Calculated properties

* COF₂ on the (101) face of low-cristobalite SiO₂ bearing 4.9 single silanol groups per nm², molecular adsorbate, areal density 0.61 nm⁻²: r²SCAN+rVV10 (remark: at best metastable, as a reacted form is lower in r2SCAN+rVV10) shortest hydrogen bond donated by surface O-H groups, H···O distance 1.96 Å, largest change in C-F bond length on adsorption -0.014 Å, largest change in C-O bond length on adsorption 0.012 Å